Computed values

optB88-vdW//rev-vdW-DF2 predicts that cyclic CH2CH2CHCHCH adsorbed on Al-terminated RuAl(100) (remark: the same calculation in rev-vdW-DF2 missed its lab check) has a formation energy referenced to gas-phase CH4 and H2 of 4.12 eV.